Simulation summary

Sn-substituted Pca2₁ Hf$_{0.5}$Zr$_{0.5}$O$_{2}$, 6.25% of cation sites, (001) film, ε$_{xx}$ = ε$_{yy}$ = -2%, single SQS cell (Hf$_{15}$Zr$_{15}$Sn$_{2}$O$_{64}$)
functional: r2SCAN+rVV10
mass density: 8.448 g/cm^3
effective polar optical phonon frequency: 328 cm^-1

Pca2₁ HfO$_{2}$ with an uncompensated oxygen-vacancy concentration of 4.69% of the O sublattice, σ = 0, Hf$_{32}$O$_{61}$ cell, lowest unconstrained +P → −P path found for 32 f.u.
functional: HSE06 on r2SCAN+rVV10 geometries
remark: not checked against measurements; the saddle is unconfirmed; may be too low; a path that begins at a vacancy wasn't tried
ferroelectric switching barrier: 66.8 meV per formula unit